Computed values

At the HSE06 fit to orders, Monte Carlo level, Ti₃Fe₉O₁₆ [No. 1] (transition: Curie) shows a Curie point from an HSE06 fit to magnetic orderings of 230 K.
At the HSE06 fit to orders, Monte Carlo level, W₂La₂O₇ [No. 88] (transition: Curie) shows a Curie point from an HSE06 fit to magnetic orderings of 151 K.
At the HSE06 fit to orders, Monte Carlo level, ZrCr₂GeTe₆ [No. 43] (transition: Curie) shows a Curie point from an HSE06 fit to magnetic orderings of 145 K.
When CuFe2O4 (inverse spinel) is measured, the Curie temperature is 728 K. At the HSE06 fit to orders, Monte Carlo level, tetragonal copper(II) ferrite [No. 141] (transition: Curie) shows a Curie point from an HSE06 fit to magnetic orderings of 123 K.
According to HSE06 fit to orders, Monte Carlo, CrNiLu₂O₆ [No. 14] (couplings: orders-hse06, transition: Curie, tesla: 5) has a Curie point from an HSE06 fit to magnetic orderings of 44 K.
According to HSE06 fit to orders, Monte Carlo, vanadium(IV) oxide [No. 29] (transition: Curie) has a Curie point from an HSE06 fit to magnetic orderings of 120 K.